formula	space group	system	functional	remark	result
Ti-substituted Pca2₁ ZrO₂, 25% of cation sites	-	zero stress, single Zr₂₄Ti₈O₆₄ SQS, lowest-energy unconstrained switching path found, 32 f.u. reversed	HSE06 on r2SCAN+rVV10 geometries	-	calculated VBM–CBM gap (at the transition state) 4.90 eV
clean RuAl(110)	-	Mo atom (bonded to 6 C, and to 2 Al of the surface) of intact adsorbed Mo(CO)6, surface concentration Γ = 1.00 nm⁻²	r2SCAN ΔSCF on r2SCAN+rVV10 geometries	not checked against measurements; at best metastable, as a reacted form is lower; less sure for a transition metal in a compound	Mo 3d5/2 core-level shift vs. Mo bonded to 6 C in gaseous molybdenum hexacarbonyl (adsorbate-free surface work function added) -2.38 eV; initial-state part of the Mo 3d5/2 shift (relative to Mo bonded to 6 C in gaseous hexacarbonylmolybdenum, after adding the adsorbate-free surface's work function) 0.10 eV; final-state (screening) part of the Mo 3d5/2 shift (relative to Mo bonded to 6 C in gaseous hexacarbonylmolybdenum, after adding the adsorbate-free surface's work function) -2.48 eV
the gas-phase reaction Ca(NEt2)2 → CaH(NEt2) + EtN=CHMe	-	-	PBE0-D3(BJ)	-	magnitude of the imaginary frequency at the transition state 243 1/cm; r‡(C···H), breaking 2.241 Å; r‡(Ca···N), breaking 2.417 Å; transition-state Ca-H bond length (bond being formed) 2.110 Å
Al7BN8	Cm	interstitial Na, an ordered alloy, with the pure elements as reservoirs	HSE	a lower state may be missing; not checked against measurements	formation energy (E_F = E_g/2) 2.96 eV; defect charge state q (E_F at midgap) 1 e; defect formation energy at the valence band maximum (q = +1) 0.43 eV; defect formation energy at the valence band maximum (q = 0) 4.63 eV
silicon	-	substitutional gallium adjacent to substitutional carbon, q = -1	r²SCAN	such values missed their lab check; one k-point can split like atoms by about 0.3 eV; the frozen core may make Si's shifts 10 to 20% too large	initial-state Si 2p core-level shift (CLS) in binding energy vs. pristine bulk, mean over 3 atoms 2.5 Å from the defect centre 0.26 eV; initial-state Si 2p core-level shift (CLS) in binding energy vs. pristine bulk, mean over 3 atoms 3.1 Å from the defect centre -0.64 eV; initial-state Si 2p core-level shift (CLS) in binding energy vs. pristine bulk, mean over 5 atoms 3.8 Å from the defect centre -0.21 eV; initial-state Si 2p core-level shift (CLS) in binding energy vs. pristine bulk, mean over 5 atoms 4.1 Å from the defect centre -0.38 eV; initial-state Si 2p core-level shift (CLS) in binding energy vs. pristine bulk, mean over 3 atoms 4.6 Å from the defect centre -0.24 eV
fluorinated α-Al2O3(0001), with 15.3 F per nm²	-	ligand transfer F* + BCl3 → Cl* + BFCl2, which hands Cl to a top Al atom (originally bonded to 3 O and 3 F; already with 1 Cl in place of as many F), 1.37 nm² cell	ωB97M-V//r2SCAN+rVV10	not checked against measurements	adsorption energy E_ads prior to reaction, with negative values for exothermic adsorption -0.36 eV; overall reaction energy for the lowest-energy surface structure found, separated reactants to separated products 0.63 eV
bare Cu(100)	-	C atom (in C3H9Si; bonded to 3 H and Si; one of 3 alike) of the adsorbed product of the step SiMe3(NMe2) → SiMe3* + NMe2*, coverage 0.99 per nm²	RPBE ΔSCF on r2SCAN+rVV10 geometries	not checked against measurements; the product may have lower forms	C 1s core-level shift vs. C bound to 3 H and Si in gas-phase DMATMS after adding the work function of the adsorbate-free surface -1.50 eV
WH₂F₂ → WH₂F + F (gas phase)	-	-	B2GP-PLYP-D3(BJ)//ωB97X-D3(BJ)	not checked against measurements; a ground state's spin is unsure	D_0 5.83 eV
noncrystalline Si₃N₄ having NH₂ at 4.3 per nm² and NH at 4.3 per nm², plus the surface species produced by Mo(cht)(CO)₃ → Mo(cht)(CO)₂* + CO	-	reaction Mo(cht)(CO)2* + H2 → MoH(cht)(CO)2* + H* (with that H on an atom that held the fragment), supercell area of 1.16 nm²	r2SCAN+rVV10	its edge-sharing tetrahedra may be unusually reactive; one patch of a glass that a learned potential made; other bonds change too; the reference surface relaxed to a lower form; the slab has a lower form	r(H–N) for the bond formed, product structure 1.04 Å; r(Mo–H) for the bond formed, product structure 1.79 Å
aluminum nitride	-	substitutional iridium on the aluminum site, lowest-energy configuration for each charge state	HSE	not checked against measurements	defect relaxation volume for q = 0 5.3 Å3; slope of the defect formation energy versus biaxial strain in the (001) plane (tensile positive) for charge state 0 -224 meV/%; formation energy change per unit tensile strain under [100] uniaxial stress, defect charge 0 -79 meV/%
silicon carbide	#216	recoil event initiated on the carbon sublattice, struck atom coordinated to 4 Si, 184 atoms per cell, 0 K, momentum transfer along [0.17 -1 0.01], 48° off the direction to a bonded atom, C lying 4.3 Å downrange at a lateral offset of 0.7 Å	r2SCAN molecular dynamics	-	peak kinetic energy of any non-PKA atom (11.9 eV recoil) 1.9 eV; peak kinetic energy of any non-PKA atom (14.3 eV recoil) 2.0 eV; peak kinetic energy of any non-PKA atom (17.2 eV recoil) 2.1 eV; peak kinetic energy of any non-PKA atom (18.8 eV recoil) 2.1 eV; peak kinetic energy of any non-PKA atom (20.6 eV recoil) 1.4 eV
amorphous InGaZnO4 (cooled at 270 K/ps)	-	O atom (bonded to 3 In and 1 Zn; 3.62 Å from the defect) at interstitial H (charge -1; as H on metal; nearest metals Ga at 1.8 Å, Zn at 1.8 Å, Zn at 2.0 Å, Ga at 2.7 Å and In at 3.5 Å)	r²SCAN	not checked against measurements; a learned potential made the glass; usually not the lowest form at this charge; without the cell's charged background, about 0.2 eV higher per unit of positive charge; with the core hole its sign may differ	O 1s binding energy shift in the initial-state approximation, relative to the O mean in the pristine film 0.28 eV; initial-state contribution to the O 1s binding energy shift, referenced to the same atom with no defect present 0.34 eV
a single W adatom at a close-packed step of Mo(110)	-	-	r2SCAN+rVV10	this method missed its lab check on barriers; the slab's magnetism may be an artefact	migration barrier on the upper terrace, by hopping 0.739 eV; energy barrier for hops parallel to the step, at its lower edge 0.752 eV; activation energy for hopping down over the step edge, starting at the upper edge 1.885 eV; excess energy of the hop-down transition state over the terrace-hop transition state 1.619 eV; step-descent barrier by exchange, from the upper step edge 0.656 eV; ESB for descent by exchange (descent transition state relative to terrace transition state) 0.389 eV
the reaction BH2F* → BHF* + H* on Rh(111)	-	-	r2SCAN+rVV10//rev-vdW-DF2	not checked against measurements; the slab's lower magnetic state isn't used	ΔE of reaction with adsorbates at infinite separation -1.44 eV
clean W(110)	-	tetrakis(dimethylamido)zirconium adsorbed on a full inhibitor layer of bis(dimethylamino)dimethylsilane (bound by SiMe2(NMe2)2 → SiC4H12N* + C2H6N*; 1.3 per nm²), surface cell area 1.48 nm², p = 10 Pa	transition-state theory on r2SCAN+rVV10	not checked against measurements; with estimated vibrations	log₁₀ of the equilibrium fractional surface coverage of the undissociated molecule at 250 °C, reactions excluded -8.3
beta-gallia	-	substitutional tantalum on the gallium site, octahedral Ga position, defect charge +2, N_defect = 1 x 10^20 cm^-3, carrier scattering of phonons omitted	HSE06 (partly with r2SCAN force constants) + T-matrix and Boltzmann transport	the same calculation in r2SCAN missed its lab check on dopants that give free carriers; the longest shear waves are probably too slow	mode-averaged phonon scattering rate at 1 THz due solely to defect-induced mass disorder 0.24 ns⁻¹
amorphous In-Ga-Zn-O (In:Ga:Zn = 3:1:2)	-	O atom (bonded to 2 In and 1 Ga at 1.86 to 2.11 Å), non-defective cell, melt-quench realization 1	r²SCAN	such values missed their lab check; a learned potential made the glass	¹⁷O quadrupolar coupling constant C_Q 5.39 MHz; EFG asymmetry parameter η 0.46
bare amorphous HfO2	-	reaction Hf(OCH3)3* + CH3OH(g) → Hf(OCH3)4* + H* (on O) at a top Hf atom (originally bonded to 5 O), 1.19 nm² cell	rev-vdW-DF2//r2SCAN+rVV10	not checked against measurements; a state may be metastable; one patch of a glass that a learned potential made	ligand uptake energy (negative = exothermic) -0.53 eV
TiSi2	Fddd	neutral Si vacancy, removed Si referred to the pure element	r²SCAN	not checked against measurements	defect formation enthalpy ΔH_f 2.46 eV
[Ce(HO₂)₃(H₂O)₃](aq)	-	roughly tricapped trigonal prismatic, doublet, ligand bound by 3 O and 3 OH, protonated at coordinated O ×3; ligand, in any protonation state: peroxide	B3LYP-D4/C-PCM with no outer waters	-	distance from Ce to the nearest O donor atom of the ligand 2.368 Å; longest bond length from Ce to the ligand's O 2.388 Å; shortest bond length from Ce to the ligand's OH 2.594 Å; longest bond length from Ce to the ligand's OH 2.608 Å; shortest Ce–O(aqua) bond length 2.631 Å; d_max(Ce–OH2) 2.660 Å
gaseous InCl2(dmae)⁺	-	doublet, rearranged, cation of: dichloro(2-dimethylaminoethoxo)indium	ωB97X-D3(BJ)	-	zero-point energy E_ZP 3.970 eV
reaction Ir(acac)(CO)2* + O* → Ir(CH3C(O)CC(CH3)O)(CO)2* + OH* on Ir(111) precovered with 7.4 O per nm²	-	1.61 nm² cell, acac: acetylacetonate	harmonic transition-state theory on rev-vdW-DF2	this method missed its lab check on clean surfaces' barriers; may be too fast, as any rise to the separated fragments isn't counted	log10(k_f/s⁻¹) at 200 °C, per site at unit coverages -4.6; log10(k_f/s⁻¹) at 300 °C, per site at unit coverages -1.8; log10(k_f/s⁻¹) at 400 °C, per site at unit coverages 0.2
(111)-oriented CoSi₂ with a bare surface ending in the atomic planes Si, Co, Si	-	S atom (bonded to C, and to Si of the surface) of intact adsorbed COS, surface concentration Γ = 0.91 nm⁻²	r2SCAN on r2SCAN+rVV10 geometries	at best metastable, as a reacted form is lower	net Bader charge of the sulfur atom in the ground state -0.34 e; net Bader charge of the core-ionized sulfur atom, core-hole charge included -0.33 e; Bader electrons gained by the adsorbate upon core-hole creation (overestimates the charge transfer) 0.72
ruthenium metal	-	V(Ru)-mediated Si(Ru) diffusion, path: the lowest for long-range travel	RPBE	a rival form or path lies close; the same calculation in PBEsol missed its lab check	minimum eigenvalue of ΔP_ij = P_ij(saddle) − ⟨P_ij(ground state)⟩, averaged over orientations, P being the elastic dipole tensor (positive for expansion) -1.5 eV; intermediate principal value of the saddle-point elastic dipole tensor relative to the orientation-averaged ground state (positive = expansive) 1.6 eV; largest eigenvalue of ΔP_ij = P_ij(saddle) − ⟨P_ij(ground state)⟩ averaged over orientations (positive for lattice expansion) 11.7 eV